DFT results

chalcostibite CuSbS2 in Pnma, +1% uniaxial strain along [001], other dimensions held
functional: GW (G₀W₀@r2SCAN)
calculated minimum direct band gap: 1.155 eV
lab value: unstrained CuSbS2 (Pnma): smallest direct gap = 1.6 eV (300 K, optical absorption)